DFT results

* intermetallic SrCaPt₆Ga₄ (P6/mmm, No. 191): HSE12+SOC mixing enthalpy with respect to P6/mmm SrPt₃Ga₂ and P6/mmm CaPt₃Ga₂ 0.207 meV/atom